Computed values

Formula & Case & Method & TS bond length of the Ti–N bond that is cleaved [angstrom] & Lower bound on the imaginary mode frequency at the first-order saddle point [cm^-1] \\
\hline
bare Mo(110) & reaction Ti(NMe2)4 → Ti(NMe2)3* + NMe2* (dissociative adsorption), 1.12 nm² cell & r2SCAN+rVV10 & 2.61 & 70 \\